Within r2SCAN meta-GGA, Sn3SrS4 (Pm, no. 6) is found to have an electronic permittivity by r2SCAN of 10.96.

Within vdW-DF3-opt2, InBi3Te4 (R-3m, no. 166) is found to have a net moment of 0.0 μB/atom.